Within OFR2, Pd10InHgSe2 in I4/mmm (+2% biaxial strain in the (001) plane) is found to have a density of states within about 0.4 eV of the Fermi energy of 0.388 states/eV per atom.
tetragonal Fe3Ta2Zr in P4/mmm (spin-polarized, FM) was studied in SCAN, where its density of states within about 0.4 eV of the Fermi energy equals 0.637 states/eV per atom, its spin polarization around the Fermi energy equals 36.90 % and its largest single-site spin moment (m_max) equals 1.453 μB.
monoclinic PtCoSe4 in C2/m was studied in rVV10, where its density of states within about 0.4 eV of the Fermi energy equals 0.494 states/eV per atom and its ΔE vs. P2/m order equals -0.447 meV/atom.
Within GGA-PBEsol, tetragonal In6NiCuPd8 in I4/mmm is found to have a density of states within about 0.4 eV of the Fermi energy of 0.497 states/eV per atom.